When the surface reaction TiI₄* + AlCl₂* → AlCl₂I* + TiI₃* on the Al-terminated γ-TiAl(110) surface is calculated with optB88-vdW//rev-vdW-DF2 (remark: this method puts whole depositions too far uphill; an adsorbed state has a lower form, perhaps behind a barrier), the reaction energy with each species adsorbed separately is -1.37 eV.

When magnesium-doped InAs (F-43m) with a dopant concentration of 2.8×10²⁰ atoms/cm³ (1.56% of the indium replaced) (ordered neutral dopants, r2SCAN+rVV10 lattice parameters of the pristine host, spin-orbit coupling neglected) is calculated with TASK on r2SCAN geometries (remark: not checked against measurements), the Fermi velocity relative to that of the undoped band, corrected for supercell zone folding is 0.98, the Bloch spectral weight of the unfolded band at the Fermi level E_F is 99 %, the Mg character of the band at the Fermi surface is 0.2 % and the band weight on replaced host atom (undoped, at FS) is 0.4 %.

When the gas-phase dissociation InMe(PH3)⁻ → In(PH3)⁻ + CH3 is calculated with ωB97M-V//ωB97X-D3(BJ) (remark: not checked against measurements; more diffuse functions might bind the anion more), the energy of dissociation at 0 K is 2.06 eV.

When the gas-phase reaction AsI3 → AsI2 + I is calculated with r2SCAN-D4//PBE0-D3(BJ), the BDE_298 is 177.6 kJ mol⁻¹.

We ran HSE06-D3(BJ)//r2SCAN+rVV10 with a CCSD(T) cluster correction on the etch step (*Si)2(*SiF)Si• + CF4(g) → (*Si)2(*SiF)SiF + CF3(g) (the dangling bond taking F from CF4) on silicon (100)-(2×1) with a single fluorine on each dimer atom (simulation cell with a 1.18 nm² cross-section parallel to the surface) (remark: not checked against measurements) and found that its reactant adsorption energy before reaction (negative means binding) is -0.15 eV, its ΔE_rxn (separated reactants → separated products) is -0.11 eV, its energy change from the separated reactants to the products as adsorbed, desorption not included is -0.28 eV and its E_des of the gaseous product is 0.17 eV.

When the Mo_{Hf} defect in monoclinic HfO₂ (charge -3, spin 1/2, about C1 symmetry, nucleus: O with 2 Hf at 1.95 to 1.99 Å and 1 Mo at 2.04 Å, 2.04 Å from the atom with the most spin) is calculated with r2SCAN on HSE06 geometries (remark: this charge is never the stable one), the ¹⁷O NQCC is -2.41 MHz and the local spin population from Voronoi analysis is 0.053 electrons.

When an In atom (with a share of the trapped electrons; neighbours O at 2.11, 2.20, 2.23, 2.37 and 2.41 Å; nearest metal Ga at 2.87 Å; 1.83 Å from the defect) at an O vacancy (charge 0; the missing O was bonded to 1 In, 1 Ga and 1 Zn; nearest metals Ga at 1.4 Å, In at 1.8 Å, Zn at 2.0 Å, In at 3.6 Å and In at 3.8 Å) in amorphous 2:1:1 indium-gallium-zinc oxide is calculated with DFT-r2SCAN (remark: a learned potential made the glass), the number of s electrons gained within the atom's sphere on introducing the defect is 0.06.

When gaseous PtF4⁺ (quartet, cation of: platinum tetrafluoride) is calculated with r2SCAN-D4//ωB97X-D3(BJ) (remark: the doublet is spin-contaminated, so the true gap may differ much), the electronic energy of the S = 1/2 state relative to the S = 3/2 state is 0.35 eV.

We ran DFT-r2SCAN on a Ga atom (neighbours O at 1.86, 1.89 and 1.91 Å; nearest metal Zn at 2.80 Å; 2.72 Å from the defect) with the most spin in its sphere at an O vacancy holding one H (charge 0; as H on metal; the missing O was bonded to 2 Ga and 1 Zn; nearest metals Zn at 1.9 Å, Ga at 2.0 Å, Ga at 2.5 Å, Ga at 2.7 Å and Ga at 3.2 Å) in amorphous Ga-Zn-O with Ga:Zn = 2:1 (remark: a learned potential made the glass; this form is never the stable one in HSE06) and found that its s-projected atomic spin population (PAW sphere) is 0.163 electrons, its l = 1 projected spin population in the atom's PAW augmentation sphere is 0.111 electrons and its net spin of d character in the atom's projector augmented-wave sphere is 0.007 electrons.

We ran r2SCAN+rVV10 on the reaction O-HfCl3* + glycol → O-HfCl2(OCH2CH2OH)* + HCl (co-reactant's ligand exchange; following O-H* + HfCl4 → O-HfCl3* + HCl; the grafted Hf is bonded to one O and one OH of the surface) on hydroxylated α-cristobalite SiO₂(101) with 4.9 single silanols per nm² (cell cross-section 1.63 nm² parallel to the surface) and found that its ZPE correction to the activation barrier, relative to the adsorbed state is -0.14 eV, its ZPE correction to the transition state energy, referenced to the separated reactants is -0.07 eV, its change in zero-point energy on adsorption, before reaction is 0.07 eV and its zero-point vibrational energy (ZPVE) correction to the reaction energy between separated reactants and separated products is -0.10 eV.

We ran r2SCAN on r2SCAN+rVV10 geometries on a surface Mo atom (bonded to 10 Mo, and to O of the adsorbate; 0.1 Å above the adsorbate-free surface's top heavy atom; one of 2 alike) beside intact adsorbed MeSO3H on bare Mo(110) slab (coverage 0.89 × 10¹⁴ cm⁻²) (remark: at best metastable, as a reacted form is lower) and found that its Mo Bader charge (ground state) is 0.14 e and its net Bader charge of the core-ionized molybdenum atom, core-hole charge included is -0.29 e.

We ran DFT-PBEsol on InSb (space group F4̄3m) (under uniaxial tension along [111], all other stress components relaxed) and found that its true stress at 15% tensile strain is 7.80 GPa, its true stress at 17.5% tensile strain is 8.15 GPa, its true stress at 18.8% tensile strain is 8.19 GPa, its true stress at 20% tensile strain is 8.15 GPa and its true stress at 22.5% tensile strain is 7.05 GPa.

We ran DFT-r2SCAN on layered hexagonal (held flat) GaN with Sc on 16.7% of the cation sites (stress-free, one quasi-random Ga40Sc8N48 cell) and found that its a-axis lattice parameter is 3.379 Å and its lattice parameter c is 4.640 Å.

We ran ωB97M-V//PBE0-D3(BJ) on the gas-phase reaction [LaEt3]2 → 2 LaEt3 (remark: not checked against measurements) and found that its Δ_dissH(298 K) is 201.3 kJ mol⁻¹, its reaction Gibbs free energy at 298 K and 1 bar is 145 kJ mol⁻¹, its reaction Gibbs free energy at 500 K and 1 bar is 107 kJ mol⁻¹ and its reaction Gibbs free energy at 700 K and 1 bar is 70 kJ mol⁻¹.

When an O vacancy plus added NH near the interface between amorphous HfO₂ and the amorphous InGaZn₄O₇ beneath it (0.2 Å deep in a-HfO₂, measured from interface 1) is calculated with DFT-HSE06 (remark: one site in one model; the passivant doesn't stay bonded at the defect), the net magnetic moment (spin only) in charge state +1 is 1 μB and the largest Hirshfeld atomic magnetic moment, on N, in charge state +1 is 0.75 μB.

When the gas-phase reaction WCl2(NMe2)4 → WCl(NMe2)4 + Cl is calculated with a collision-limit estimate on r2SCAN-D4//PBE0-D3(BJ) (remark: not checked against measurements; the functionals disagree widely), the log₁₀ of the upper-bound high-pressure-limit rate coefficient in s⁻¹ at 200 °C is -18.5, the log₁₀ of the upper-bound high-pressure-limit rate coefficient in s⁻¹ at 300 °C is -12.3 and the log₁₀ of the upper-bound high-pressure-limit rate coefficient in s⁻¹ at 400 °C is -7.9.

We ran a collision-limit estimate on r2SCAN-D4//PBE0-D3(BJ) with Lindemann falloff on the gas-phase reaction C2H4 → CH2CH + H (remark: not checked against measurements) and found that its log10 of the upper-bound first-order rate constant (s⁻¹) at 300 °C under 100 Pa of N₂ is -24.9.

We ran r2SCAN+rVV10 on a surface Ru atom (bonded to H and 9 Ru; level with the adsorbate-free surface's top heavy atom; one of 2 alike) beside the adsorbed product of the step Me* → CH2* + H* (earlier: Me is adsorbed alone) on bare Ru(0001) slab (coverage 0.99 × 10¹⁴ cm⁻²) (remark: the product may have lower forms) and found that its r(Ru-H) is 1.92 Å, its min. Ru-Ru bond distance is 2.58 Å and its longest Ru–Ru bond is 2.72 Å.

We ran transition-state theory on rev-vdW-DF2//r2SCAN+rVV10 on the reaction AlMe3 → AlMe2* + Me* (AlMe3 = trimethylaluminium) at a full inhibitor layer of (dimethylamino)trimethylsilane (bound by SiMe3(NMe2) → SiC5H14N* + ½ H2; 2.0 per nm²), less one molecule per cell, on bare W(110) (1.48 nm² cell, gas at 10 Pa) (remark: not checked against measurements; the product can fall back, so it assumes a further step that takes 1 s; with estimated vibrations) and found that its log10 of the net rate per site in s⁻¹ at 150 °C, ignoring competing reactions is 4.4, its log10 of the net rate per site in s⁻¹ at 250 °C, ignoring competing reactions is 4.1 and its log10 of the net rate per site in s⁻¹ at 350 °C, ignoring competing reactions is 3.4.

When the reaction Ti(CH3)2(Cp)* → Ti(CH3)2* + (Cp)* on Si-terminated C54-TiSi2(111) is calculated with harmonic transition-state theory on RPBE//rev-vdW-DF2 (remark: the surface itself rearranges; the path may rise further; only an estimate, as no saddle converged), the log10 k_b (s⁻¹ per site, unit coverages) at 300 °C is 3.7.

When the initial uptake of bis(acetylacetonato)dioxomolybdenum after the inhibitor (dimethylamino)trimethylsilane (100 Pa; a full layer wherever it stays) on clean Mo(110) vs. a-Si₃N₄, σ(NH₂) = 4.3 nm⁻², σ(NH) = 4.3 nm⁻² (under 10 Pa of precursor) is calculated with transition-state theory on r2SCAN+rVV10 (no better than guessing on published processes) (remark: this method missed its lab check on sticking probabilities; first steps on ideal surfaces, not a film's selectivity; one patch of a glass that a learned potential made; the slab has a lower form; this approach missed its lab check on selectivity; uptake on Mo(110) may be too high; uptake on Si3N4 may be too low), the log10(R_Mo(110)/R_Si₃N₄) for uptake at 150 °C is 1.2, the log10(R_Mo(110)/R_Si₃N₄) for uptake at 250 °C is 2.2 and the log10(R_Mo(110)/R_Si₃N₄) for uptake at 350 °C is 3.0.

When the 180° domain wall on (21-30) in wurtzite SiC (an IDB* with a kink every 2½ cells, whose step moves those kinks, at +2% biaxial strain across the polar axis) is calculated with r2SCAN+rVV10 (remark: not checked against measurements; small changes of the gap are unreliable), the computed bandgap energy (of a single domain, on the supercell's k-mesh) is 2.79 eV, the computed bandgap energy (with the walls, on the supercell's k-mesh) is 2.75 eV, the ΔE_VBM relative to a single domain is 0.11 eV and the change in conduction band minimum from the single-domain value is 0.06 eV.

We ran r2SCAN on r2SCAN+rVV10 geometries on an unsupported 12-cation-layer Hf₀.₅Zr₀.₅O₂ (011) slab cleaved from the centrosymmetric orthorhombic Pbcn phase (indices in the a, b, c = 4.9, 5.7, 5.2 Å setting, Hf/Zr alternating plane by plane, adsorbate-free) (remark: not checked against measurements) and found that its surface energy γ (mean of both faces) is 1.73 J m-2, its energy difference E − E_m (m: bulk monoclinic P21/c phase) is 450.5 meV per cation, its bulk energy difference ΔE, parent phase minus monoclinic (P21/c) phase is 107.4 meV per cation and its absolute value of the vacuum-level discontinuity across the film is 0.39 eV.

We ran transition-state theory on HSE06-D3(BJ)//r2SCAN+rVV10 (no better than guessing on published processes) on the initial uptake of Ge2H6 with no inhibitor on bare Si0.5Ge0.5(100), with buckled dimers (p(2×2)) versus amorphous SiO2 with 4.1 OH per nm² (under 10 Pa of precursor) (remark: r2SCAN+rVV10 missed its lab check on sticking probabilities; first steps on ideal surfaces, not a film's selectivity; one patch of a glass that a learned potential made; the slab has a lower form; this approach missed its lab check on selectivity; uptake on bare SiGe may be too low) and found that its log10 of the uptake rate on bare SiGe over that on SiO2 (400 °C) is 12.4.